## ZrWSi (Ima2)
rSCAN results
formation enthalpy: -0.42 eV atom⁻¹